Calculated properties

When rhombohedral BiBa2F4 [R3m, no. 160] is calculated with HSE06 with spin-orbit coupling, the HSE06 spin splitting at the conduction band minimum is 0.000 meV and the Rashba parameter at the conduction band minimum (HSE06) is 0.00 eV Å.

We ran r2SCAN+rVV10 on hexagonal ZnPtCa2Ge2 [P-6m2, no. 187] and found that its heat of formation is -0.74 eV per atom.

We ran rev-vdW-DF2 on rhombohedral BiSb2TeBr [R3m, no. 160] and found that its magnetic moment is 0.00 μB per atom.

We ran r2SCAN, from the optical spectrum on orthorhombic MoNaO3 [Pnma, no. 62] and found that its ωp,intra is 5.13 eV.

We ran DD-r2SCANH with spin-orbit coupling on YGeSbO6 [P312] and found that its calculated bandgap energy is 7.04 eV.

We ran HSE06 on rhombohedral CdSiO3 [R-3c, no. 167] and found that its heat of formation is -1.94 eV per atom. Experiment gives CdSiO3 (phase not stated) a formation enthalpy of -1189 kJ/mol, or -2.465 eV/atom (298 K).

When Hg3BO3 [R-3] is calculated with r²SCAN, the heat of formation is -1.08 eV per atom.

We ran PBEsol on tetragonal IrSrSi3 [I4mm, no. 107] and found that its 300 K nanowire resistivity for a square cross section 8 nm on a side is 35.7 μΩ-cm.

When SrNb2O6 [P-3] is calculated with HSE06 (remark: without LO-TO splitting), the top zone-centre optical mode is 798 cm^-1.

We ran an independent-particle absorption spectrum (r2SCAN, shifted to G0W0's gap) on orthorhombic SnTiO4 [Cmmm, no. 65] and found that its calculated absorption onset relative to the band gap is 0.70 eV.

When tetragonal In4CdRb2As [P4mm, no. 99] is calculated with PET-MAD, harmonic (on a structure that the potential relaxed and DFT didn't), the lowest zone-center optical phonon frequency (MLIP, imaginary shown as negative) is 15 cm^-1, the MLIP highest zone-center phonon frequency without the non-analytical correction is 174 cm^-1, the phonon ω_min over cell-doubling q (ML potential, < 0 if imaginary) is 10 cm^-1, the MLIP minimum phonon frequency ω_min (negative if imaginary, otherwise 0) is 0 cm^-1, the upper limit of the phonon spectrum predicted by an ML potential is 174 cm^-1 and the average vibrational frequency calculated with a machine-learned force field is 87 cm^-1.

We ran r2SCAN, of the electrons alone, at long wavelengths on monoclinic AlKF4 [P2_1/c, no. 14] and found that its optical refractive index is 1.394 and its optical birefringence is 0.011.